Simulation summary

We ran r2SCAN shifted to the HSE06 gap on Hg2Zn2OF6 in Fd-3m and found that its long-wavelength index of refraction is 1.79, its electronic dielectric constant is 3.20, its refractive index n (λ = 589 nm) is 1.83, its threshold energy for direct absorption of 1 per micrometer is 4.25 eV, its calculated absorption threshold measured from the band-gap energy is 1.68 eV and its threshold energy for direct absorption of 10 per micrometer is 4.43 eV.

When the potassium lithium chromium chloride K3LiCr2Cl9 in P-3m1 is calculated with r2SCAN+U shifted to the HSE06 gap, the long-wavelength index of refraction is 2.60, the electronic dielectric constant is 6.75, the refractive index n (λ = 589 nm) is 1.50, the birefringence Δn at long wavelengths is 1.449, the birefringence Δn at 589 nm is 1.145 and the threshold energy for direct absorption of 1 per micrometer is 0.57 eV.

We ran r2SCAN+U shifted to the HSE06 gap on CrTi6O12 in P-1 and found that its long-wavelength index of refraction is 2.58, its electronic dielectric constant is 6.66, its refractive index n (λ = 589 nm) is 2.27, its birefringence Δn at long wavelengths is 0.154, its birefringence Δn at 589 nm is 0.234 and its threshold energy for direct absorption of 1 per micrometer is 1.33 eV.

We ran r2SCAN shifted to the HSE06 gap on the lithium copper aluminum oxide Li4CuAl3O8 in R-3m and found that its long-wavelength index of refraction is 1.94, its electronic dielectric constant is 3.75, its refractive index n (λ = 589 nm) is 2.06, its birefringence Δn at long wavelengths is 0.224, its birefringence Δn at 589 nm is 0.336 and its constringence is 7.5.

When the lanthanum yttrium telluride LaYTe3 in Pnma is calculated with r2SCAN+rVV10 shifted to the HSE06 gap, the long-wavelength index of refraction is 3.19, the electronic dielectric constant is 10.2, the refractive index n (λ = 589 nm) is 3.71, the birefringence Δn at long wavelengths is 0.054, the birefringence Δn at 589 nm is 0.080 and the threshold energy for direct absorption of 1 per micrometer is 1.14 eV.

We ran r2SCAN+U shifted to the HSE06 gap on Co4B2S6O25 in P-1 and found that its long-wavelength index of refraction is 1.66, its electronic dielectric constant is 2.76, its refractive index n (λ = 589 nm) is 1.68, its birefringence Δn at long wavelengths is 0.032, its birefringence Δn at 589 nm is 0.033 and its constringence is 67.

When LiCoRhF6 in P42nm is calculated with r2SCAN+U shifted to the HSE06 gap, the long-wavelength index of refraction is 1.66, the electronic dielectric constant is 2.76, the refractive index n (λ = 589 nm) is 1.69, the birefringence Δn at long wavelengths is 0.044, the birefringence Δn at 589 nm is 0.046 and the constringence is 33.

We ran r2SCAN shifted to the HSE06 gap on Ca2HfTiO6 in P21/c and found that its long-wavelength index of refraction is 2.08, its electronic dielectric constant is 4.32, its refractive index n (λ = 589 nm) is 2.13, its birefringence Δn at long wavelengths is 0.010, its birefringence Δn at 589 nm is 0.011 and its constringence is 28.

We ran r2SCAN+rVV10 shifted to the HSE06 gap on SrCaAt4 in P2/m and found that its long-wavelength index of refraction is 2.06, its electronic dielectric constant is 4.24, its refractive index n (λ = 589 nm) is 2.14, its birefringence Δn at long wavelengths is 0.008, its birefringence Δn at 589 nm is 0.010 and its constringence is 17.

We ran r2SCAN shifted to the HSE06 gap on the thallium aluminum chromium oxide TlAlCr2O8 in C2/m and found that its long-wavelength index of refraction is 2.11, its electronic dielectric constant is 4.44, its refractive index n (λ = 589 nm) is 2.21, its birefringence Δn at long wavelengths is 0.078, its birefringence Δn at 589 nm is 0.086 and its constringence is 13.

We ran r2SCAN shifted to the HSE06 gap on the copper chromium hafnium sulfide CuCrHfS4 in P2 and found that its long-wavelength index of refraction is 3.10, its electronic dielectric constant is 9.59, its refractive index n (λ = 589 nm) is 4.15, its birefringence Δn at long wavelengths is 0.184, its birefringence Δn at 589 nm is 0.855 and its threshold energy for direct absorption of 1 per micrometer is 1.80 eV.

We ran r2SCAN shifted to the HSE06 gap on Rb2CuAsO4 in P2_1/m and found that its long-wavelength index of refraction is 1.69, its electronic dielectric constant is 2.87, its refractive index n (λ = 589 nm) is 1.72, its birefringence Δn at long wavelengths is 0.063, its birefringence Δn at 589 nm is 0.082 and its constringence is 31.